Simulation summary

Calculations on Ba3SrSb2O9 (P-1) with r²SCAN yield a volumetric mass density of 5.99 g cm⁻³, a ΔE vs. competing phases of -42 meV/atom and a cohesive energy of 5.11 eV/atom.

With G0W0@r2SCAN (with r2SCAN's spin-orbit coupling added), we obtain for Ga2Si2O7 (C2/c, No. 15) a theoretical lowest direct energy gap at the G0W0 level including spin–orbit interaction of 7.25 eV and a smallest vertical gap minus band gap by single-shot GW including spin-orbit effects of 0.00 eV.